Simulation summary

Calculations on Mg2InPaO6 in R3 with r2SCAN shifted to the HSE06 gap yield a photon energy at which the direct absorption coefficient reaches 1 μm⁻¹ of 5.28 eV, a computed optical absorption onset relative to Eg of 0.26 eV, a photon energy at which the direct absorption coefficient reaches 10 μm⁻¹ of 5.82 eV, a coefficient of direct absorption for 589 nm light of 0.00 per μm and a maximum theoretical PV efficiency for a 0.5-micrometer-thick absorber (direct absorption only) of 0.0 %.